Compound & Case & Theory & Remark & Result \\
\hline
silanol-terminated SiO$_{2}$(101) in the α-cristobalite structure, α$_{OH}$ = 4.9 OH/nm² (single silanols only) & reaction O-H* + FeCp2 → O-Fe(C5H5)* + CpH (first ligand exchange), surface supercell of 1.63 nm² & r2SCAN+rVV10 & not checked against measurements & ΔE$_{ads}$ before reaction (negative if bound) -0.74 eV; ΔE$_{rxn}$ from the separated reactants to the separated products 1.26 eV; E$_{rxn}$ at the most stable site found (separated products vs. separated reactants) 1.11 eV \\
Ge(110):H (1 H per top Ge) & etch step (*Ge)(*GeH)2GeH + N2O(g) → (*GeH)2GeH-O-*Ge + N2(g) (N2O inserting O into the Ge-Ge back bond), in-plane cell area of 1.36 nm² & rev-vdW-DF2//r2SCAN+rVV10 & not checked against measurements & energy of adsorption before reaction (negative = favourable) -0.14 eV; ΔE (separated reactants → separated products) -2.20 eV; E(adsorbed products) − E(separated reactants) -2.28 eV; desorption energy of the gas-phase product 0.08 eV \\
Si(100) p(2×2) with buckled dimers and no adsorbates & reaction GaEt3 → GaEt2* + Et* (dissociative adsorption), simulation cell of area 1.18 nm² & RPBE//r2SCAN+rVV10 & not checked against measurements & pre-reaction adsorption energy (negative = energetically favorable) 0.04 eV; reaction energy relative to the separated reactants -1.76 eV; reaction energy from the separated reactants to the product, at the best site found -1.71 eV \\